r2SCAN+rVV10 run on NaAgI2 (space group I-42d) finished: D_calc = 4.13 g cm⁻³, formation energy with respect to competing phases = 80 meV atom⁻¹, atomisation energy per atom = 2.59 eV per atom
r2SCAN+rVV10 run on FeTcI6 (space group Pm) finished: current spin polarization P (maximized over direction) = 0.0 %, maximum altermagnetic spin splitting = 0.00 eV, average altermagnetic (AM) splitting of opposite-spin bands = 0.000 eV, energy of the lowest non-altermagnetic order relative to the lowest altermagnetic order = -55.7 meV per magnetic atom
r2SCAN+D4 run on GaRhI6 (space group Fdd2) finished: magnetization M = 0.0 μB/atom
diffusion Monte Carlo on cohesion (with LDA's fixed nodes, against r2SCAN) run on alpha-quartz silica (space group No. 154) finished: DMC correction to the cohesive energy = 0.07 eV per atom
r²SCAN run on LuAlO3 (LuAP) (space group No. 62) finished: computed VBM–CBM gap = 6.8 eV
r²SCAN run on Pd3CdS4 (space group No. 223) finished: V/N = 18 Å³ per atom
HSE06+D3 run on MgI2 (space group I-42d) finished: magnetization M = 0.0 μB/atom
PBEsol+U run on CoK2Te2 (space group No. 72) finished: static dielectric constant ε_0 = 9